First-principles data

interstitial H in amorphous In-Ga oxide (In:Ga = 1:1), mean over sites by DD-PBE0 (remark: a learned potential made the glass; not checked against measurements; leaves out levels buried in the valence band, so may be too shallow; some of its traps are shallow in r2SCAN, and may ionise in a larger cell) => filled Kohn-Sham defect level relative to the conduction band minimum (charge -1, as a hydroxyl beside two trapped electrons) -1.90 eV
one H substituting for O in amorphous In-Ga-Zn oxide (In:Ga:Zn = 4:1:1), mean value over the sites by DD-PBE0 (remark: a learned potential made the glass; not checked against measurements; leaves out levels buried in the valence band, so may be too shallow; some of its traps are shallow in r2SCAN, and may ionise in a larger cell) => filled KS defect level referenced to the conduction-band minimum, charge -1 -1.41 eV
H-occupied O vacancy in amorphous In-Zn oxide with In:Zn = 1:3, average, 10 sites, each with 1 In + 3 Zn around it by HSE06 (remark: a learned potential made the glass; not checked against measurements; leaves out levels buried in the valence band; some of its traps are shallow in r2SCAN, and may ionise in a larger cell) => filled KS defect level referenced to the conduction-band minimum, charge -1 -0.55 eV
V_O in low-density a-InGaZnO4 (5.53 g/cm³), 4-site average, local environment of the O site: 1 In, 1 Ga, 1 Zn by HSE06 (remark: a learned potential made the glass; probably too shallow; leaves out levels buried in the valence band; some of its traps are shallow in r2SCAN, and may ionise in a larger cell) => filled KS defect level referenced to the conduction-band minimum, charge 0 -1.31 eV
one H substituting for O in amorphous In-Ga-Zn oxide (In:Ga:Zn = 1:1:2), mean over 6 sites with 1 In + 1 Ga + 2 Zn around the site by HSE06 (remark: a learned potential made the glass; not checked against measurements; leaves out levels buried in the valence band; some of its traps are shallow in r2SCAN, and may ionise in a larger cell) => filled KS defect level referenced to the conduction-band minimum, charge -1 -1.10 eV
one H substituting for O in amorphous In-Ga-Zn oxide (In:Ga:Zn = 2:1:1), average, 5 sites, each with 3 In + 1 Zn around it by HSE06 (remark: a learned potential made the glass; not checked against measurements; leaves out levels buried in the valence band; some of its traps are shallow in r2SCAN, and may ionise in a larger cell) => filled KS defect level referenced to the conduction-band minimum, charge -1 -0.53 eV
one H substituting for O in amorphous In-Ga-Zn oxide (In:Ga:Zn = 1:3:2), mean value over the sites by DD-PBE0 (remark: a learned potential made the glass; not checked against measurements; leaves out levels buried in the valence band, so may be too shallow; some of its traps are shallow in r2SCAN, and may ionise in a larger cell) => filled KS defect level referenced to the conduction-band minimum, charge -1 -2.22 eV
an O vacancy holding one H in amorphous In-Zn oxide (In:Zn = 2:1), mean over sites by HSE06 (remark: a learned potential made the glass; not checked against measurements; leaves out levels buried in the valence band, so may be too shallow; some of its traps are shallow in r2SCAN, and may ionise in a larger cell) => filled KS defect level referenced to the conduction-band minimum, charge -1 -0.49 eV
one H substituting for O in amorphous In-Ga-Zn oxide (In:Ga:Zn = 2:3:1), mean value over the sites by HSE06 (remark: a learned potential made the glass; not checked against measurements; leaves out levels buried in the valence band, so may be too shallow; some of its traps are shallow in r2SCAN, and may ionise in a larger cell) => filled KS defect level referenced to the conduction-band minimum, charge -1 -1.09 eV
an O vacancy in amorphous In-Ga-Zn oxide (In:Ga:Zn = 1:4:1), mean over 8 sites with 3 Ga around the O site by HSE06 (remark: a learned potential made the glass; probably too shallow; leaves out levels buried in the valence band; some of its traps are shallow in r2SCAN, and may ionise in a larger cell) => filled KS defect level referenced to the conduction-band minimum, charge 0 -2.05 eV
V_O in a-In-Ga-O (In:Ga = 3:1), mean value over the sites by HSE06 (relaxed in HSE06) (remark: a learned potential made the glass; probably too shallow; leaves out levels buried in the valence band, so may be too shallow; some of its traps are shallow in r2SCAN, and may ionise in a larger cell) => filled KS defect level referenced to the conduction-band minimum, charge 0 -1.11 eV
amorphous indium gallium zinc oxide (In:Ga:Zn = 2:1:3 in atomic ratio) with interstitial hydrogen, mean value over the sites by HISS (remark: a learned potential made the glass; not checked against measurements; leaves out levels buried in the valence band, so may be too shallow; some of its traps are shallow in r2SCAN, and may ionise in a larger cell) => filled Kohn-Sham defect level relative to the conduction band minimum (charge -1, as a hydroxyl beside two trapped electrons) -1.16 eV
one H substituting for O in amorphous In-Ga-Zn oxide (In:Ga:Zn = 3:2:1), mean value over the sites by HISS (remark: a learned potential made the glass; not checked against measurements; leaves out levels buried in the valence band, so may be too shallow; some of its traps are shallow in r2SCAN, and may ionise in a larger cell) => filled KS defect level referenced to the conduction-band minimum, charge -1 -1.26 eV